Crystal  Case  Method  Remark  Result
N on O's site with added F near the interface of amorphous SiO2 on amorphous InGaZnO4  1.3 Å into the amorphous InGaZnO4 from interface 1  HISS  one site in one model; includes a wider rearrangement of the stack; a lower state of another sort isn't counted; an unsure charge correction; its depth differs with its charge; not checked against measurements  binding energy (positive if bound) relative to a free F atom (charge +5 before and after) 2.91 eV; binding energy (positive if bound) relative to a free F atom (Fermi level at mid-gap of amorphous InGaZnO4) 4.11 eV
(V_O + F) near the interface of GaN(0001) with overlying Al<sub>2</sub>O<sub>3</sub>  2.7 Å into the amorphous Al2O3 from interface 1, the Ga face, (0001), of GaN against Al2O3  HISS  one site in one model; the carrier is trapped on other atoms nearby; not checked against measurements  binding energy (positive if bound) relative to a free F atom (charge +1 before and after) 6.77 eV